crystal & space group & system & method & remark & result \\
\hline
atomic Cl on Ru(0001) & - & - & detailed balance with unit sticking on rev-vdW-DF2 & this method missed its lab check on binding energies & log10 k$_{des}$ (s⁻¹) at 200 °C -27.9; log10 k$_{des}$ (s⁻¹) at 300 °C -20.5; log10 k$_{des}$ (s⁻¹) at 400 °C -15.3 \\
pair of neutral Sb and Ir atoms in vacuum & - & lowest electronic state found, spin-unrestricted & scalar-relativistic r2SCAN & - & N$_α$ − N$_β$ at R = 1.6 Å 0.00; N$_α$ − N$_β$ at R = 1.8 Å 0.00; N$_α$ − N$_β$ at R = 2 Å 0.00; N$_α$ − N$_β$ at R = 2.2 Å 0.00 \\
LuRuB2 & Pnma & r2SCAN structure, axes b < a < c & HSE06 + Boltzmann transport with a constant mean free path & the same calculation in r2SCAN missed its lab check & ordinary R$_H$ (B ∥ a, B → 0, 295 K) 3.71 ×10⁻¹⁰ m³/C; 295 K ordinary Hall coeff. (low field, B along b, − for electrons, + for holes) 8.32 ×10⁻¹⁰ m³/C; 295 K low-field ordinary Hall coefficient (B along c, electrons negative, holes positive) 4.75 ×10⁻¹⁰ m³/C; orientationally averaged weak-field ordinary Hall coefficient at 295 K 5.59 ×10⁻¹⁰ m³/C \\
amorphous ternary oxide containing gallium and zinc in a mole ratio of 5 to 1 & - & O atom (bonded to 2 Ga and 1 Zn; 3.67 Å from the defect) at an O vacancy (charge 0; the missing O was bonded to 3 Ga; nearest metals Ga at 1.5 Å, Ga at 1.6 Å, Ga at 2.2 Å, Ga at 3.4 Å and Ga at 3.7 Å) & HSE06 on r2SCAN geometries & such values missed their lab check; a learned potential made the glass & ¹⁷O C_Q 6.10 MHz \\
Al-doped HfO$_2$/SiO$_2$/Si(001) & - & O atom (bonded to 2 Si at 1.62 to 1.64 Å with an angle of 157°; 2.1 Å into the amorphous SiO2 from the Si/SiO2 interface at the channel's lower face) in a stack & HSE & one small model of the interface & O IAO charge (ground state) -0.92 e \\
aqueous cleavage of the Si-O bond of Si(OH)3-OSO2OH (a cluster model of SiO2 in sulfuric acid) by water (helped by H3PO4) & - & 3 further explicit waters, etchant at 1 mol/L, an alternative to the lowest path found, associative path & ωB97M-V/SMD//B3LYP-D4 & this method missed its lab check & activation free energy at 25 °C (largest rise from the reactants or any earlier minimum) 40.1 kJ/mol \\
Zr$_5$Sb$_3$Se & P6$_3$/mcm, #193 & r2SCAN structure & r2SCAN + SOC & - & ρλ along the a axis at constant λ 27.2 ×10⁻¹⁶ Ω m²; resistivity–mean free path product for transport along c, constant-λ approximation 15.1 ×10⁻¹⁶ Ω m²; resistivity × mean free path (constant MFP, based on direction-averaged conductivity) 21.5 ×10⁻¹⁶ Ω m² \\
Ni(CH2CHCH2)Cp adsorbed on Al/Ni-terminated NiAl(110) precovered with 0.6 Ni(Cp) per nm² & - & 1.64 nm² cell & optB88-vdW//rev-vdW-DF2 & the same calculation in rev-vdW-DF2 missed its lab check on clean surfaces; the clean surface's cell may differ in width & change in adsorbate binding energy from the clean surface (positive = weakened, negative = strengthened) -0.18 eV \\